First-principles data

When amorphous In2O3-doped SnO2 (23.5 mol% In2O3) is calculated with r2SCAN+rVV10 (remark: a learned potential made the glass), the gravimetric density is 6.744 g cm⁻³, the Young modulus is 119 GPa, the ⟨CN_cation⟩ is 5.86, the bond length (mean) is 2.104 Å and the ΔE_form is -1.77 eV atom⁻¹.
We ran r2SCAN+rVV10 on amorphous Sb40S31Se22As7 (remark: a learned potential made the glass) and found that its gravimetric density is 4.695 g cm⁻³, its Young modulus is 21.2 GPa, its average coordination number is 2.54, its bond length (mean) is 2.571 Å and its ΔE_form is -0.154 eV atom⁻¹.
When amorphous C35Si35B30 at 2.308 g/cm³ is calculated with r2SCAN+rVV10 (remark: a learned potential made the glass), the Young modulus is 192 GPa, the bond length (mean) is 1.874 Å, the ΔE_form is 0.293 eV atom⁻¹ and the P is -6.6 GPa.
When amorphous Ta50Ge28La11Si11 oxide is calculated with r2SCAN+rVV10 (remark: a learned potential made the glass), the gravimetric density is 5.839 g cm⁻³, the Young modulus is 66.9 GPa, the ⟨CN_cation⟩ is 5.21, the bond length (mean) is 1.973 Å and the ΔE_form is -2.75 eV atom⁻¹.
When amorphous Ta2O5–Nb2O5–GeO2 (49.1 mol% Ta2O5, 26.3 mol% Nb2O5, 24.6 mol% GeO2) is calculated with r2SCAN+rVV10 (remark: a learned potential made the glass), the gravimetric density is 6.065 g cm⁻³, the Young modulus is 84.2 GPa, the ⟨CN_cation⟩ is 5.41, the bond length (mean) is 1.936 Å and the ΔE_form is -2.80 eV atom⁻¹.
When amorphous Si0.9Mg0.1O1.18N0.48 is calculated with r²SCAN (remark: a learned potential made the glass), the εs is 5.88.
When amorphous C54H29Si17 at 1.859 g/cm³ is calculated with r2SCAN+rVV10 (remark: a learned potential made the glass), the Young modulus is 101 GPa, the average coordination number is 3.44, the bond length (mean) is 1.709 Å, the ΔE_form is 0.221 eV atom⁻¹ and the P is 0.72 GPa.
When amorphous B61Al39 oxide is calculated with r2SCAN+rVV10 (remark: a learned potential made the glass), the gravimetric density is 2.362 g cm⁻³, the Young modulus is 60.8 GPa, the ⟨CN_cation⟩ is 3.67, the bond length (mean) is 1.588 Å and the ΔE_form is -2.77 eV atom⁻¹.